Compound, Space group, Case, Method, Remark, Surface energy [J/m2]
(110) TiAgAl2 surface, "P4mm, no. 99", d_slab = 4.2 Å, DFT-r2SCAN, -, 1.33
(001) BaSnCuSe3 surface, "P21/m, no. 11", d_slab = 8.6 Å, DFT-r2SCAN, "doubtful: the cells may differ in a second way, such as a distortion that only some of them made, so their differences needn't come from the stated change", 0.32
(100) Si2CGe surface, "Fmm2, no. 42", d_slab = 3.5 Å, TM, doubtful: it includes the strain energy of another functional's geometry, 1.23
(10-10) Ta2NbC3 surface, "P-3m1, no. 164", d_slab = 5.4 Å, DFT-r2SCAN, -, 3.32